Calculated properties

With PET-OMat-S (machine-learned potential), we obtain for tungsten ruthenium nickel silicide (WRuNiSi3) in R3m a polycrystalline shear modulus in the Voigt-Reuss-Hill approximation of 42.13 GPa, a Hill-averaged Young's modulus of 116.6 GPa, a C11 of 197.0 GPa, a C12 of 124.1 GPa, a C13 of 169.2 GPa and a C33 of 264.4 GPa.

With PET-OMat-S (machine-learned potential), we obtain for the Ta-Rh-Co-Zn compound TaRhCoZn in F-43m (remark: doubtful: the cell is unstable against strain in DFT) a polycrystalline shear modulus in the Voigt-Reuss-Hill approximation of 51.40 GPa, a Hill-averaged Young's modulus of 141.9 GPa, a C11 of 221.5 GPa, a C12 of 184.9 GPa, a C44 of 99.39 GPa and a Poisson's ratio from the Hill-averaged bulk and shear moduli of 0.380.

Calculations on Ti3Pd3Ge2Si in Imm2 with SevenNet-l3i5 (machine-learned potential) yield a polycrystalline shear modulus in the Voigt-Reuss-Hill approximation of 36.74 GPa, a Hill-averaged Young's modulus of 100.9 GPa, a Poisson's ratio from the Hill-averaged bulk and shear moduli of 0.373, a longitudinal wave velocity of the polycrystalline aggregate of 5.195 km s⁻¹, an isotropic aggregate VS of 2.340 km s⁻¹ and a Debye temperature ΘD from the average sound velocity of 302.6 K.

Calculations on the Zr-W-Zn compound Zr5WZn2 in I4/mmm with PET-OMAD-S (machine-learned potential) yield a polycrystalline shear modulus in the Voigt-Reuss-Hill approximation of 19.81 GPa, a Hill-averaged Young's modulus of 55.95 GPa, a C11 of 172.0 GPa, a C12 of 68.53 GPa, a C13 of 95.33 GPa and a C33 of 111.5 GPa.

Calculations on the Mg-Ag compound MgAg3 in Pmmn with PET-MAD-S 1.6 (machine-learned potential) yield a polycrystalline shear modulus in the Voigt-Reuss-Hill approximation of 28.35 GPa, a Hill-averaged Young's modulus of 75.38 GPa, a Poisson's ratio from the Hill-averaged bulk and shear moduli of 0.330, a longitudinal wave velocity of the polycrystalline aggregate of 3.682 km s⁻¹, an isotropic aggregate VS of 1.856 km s⁻¹ and a Debye temperature ΘD from the average sound velocity of 238.4 K.

Calculations on Cs2CaMn2Te4 in C2/m with PET-OMat-S (machine-learned potential) (remark: not the ground state) yield a polycrystalline shear modulus in the Voigt-Reuss-Hill approximation of 10.67 GPa, a Hill-averaged Young's modulus of 26.79 GPa, a Poisson's ratio from the Hill-averaged bulk and shear moduli of 0.255, a longitudinal wave velocity of the polycrystalline aggregate of 2.686 km s⁻¹, an isotropic aggregate VS of 1.541 km s⁻¹ and a Debye temperature ΘD from the average sound velocity of 151.6 K.

With EAM (force field), we obtain for the Co-Pt-Ni compound CoPt6Ni5 in Immm a polycrystalline shear modulus in the Voigt-Reuss-Hill approximation of 58.07 GPa, a Hill-averaged Young's modulus of 159.9 GPa, a Poisson's ratio from the Hill-averaged bulk and shear moduli of 0.377, a longitudinal wave velocity of the polycrystalline aggregate of 4.206 km s⁻¹, an isotropic aggregate VS of 1.867 km s⁻¹ and a Debye temperature ΘD from the average sound velocity of 269.2 K.

Calculations on titanium tin platinum phosphide (TiSnPt10P2) in I4/mmm with PET-MAD-S 1.6 (machine-learned potential) yield a polycrystalline shear modulus in the Voigt-Reuss-Hill approximation of 57.98 GPa, a Hill-averaged Young's modulus of 158.2 GPa, a C11 of 302.2 GPa, a C12 of 130.8 GPa, a C13 of 145.2 GPa and a C33 of 297.7 GPa.